First-principles data

Sn3S4Se2 (P3m1, trigonal), +2.4% biaxial strain parallel to (0001) by MACE-MPA-0+D3(BJ) (machine-learned potential) => E_strain 11.87 meV per atom, average in-plane normal stress (+ tensile, − compressive) 3.172 GPa
SnSi5 (P3m1, trigonal) by PBE0@PBE => theoretical minimum direct band gap 1.615 eV
Gd2Co15Ga2 (R-3m) by PBE+U => length of lattice vector a 8.391 angstrom, unit cell dimension c 12.23 angstrom
Hf3Ti2N5 (R-3m), -2% uniaxial strain along [0001] by rev-vdW-DF2 => near-Fermi-level density of states (DOS, window half-width ≈ 0.2 eV) 0.342 states/eV per atom
Mo3SnS8 (P-6m2, hexagonal) by PBEsol (remark: doubtful: it includes the strain energy of another functional's geometry) => E_form -0.69 eV atom⁻¹
TiMoS4 (P-6m2, hexagonal), -1% uniaxial strain parallel to [1-100] by optB88-vdW => theoretical electronic band gap 0.00 eV
Al5NP3As (Cm, monoclinic) by PBE => average volume per atom 18.8 Å^3/atom
Pd2Au3In2Ge3 (P2/m, monoclinic) by PBEsol => mass density 11.21 g/cm^3, mean distance to the closest neighbouring atom 2.657 angstrom, length of lattice vector a 6.421 angstrom, unit cell dimension b 2.898 angstrom, unit cell dimension c 10.07 angstrom, cell angle beta (conventional cell) 98.33 °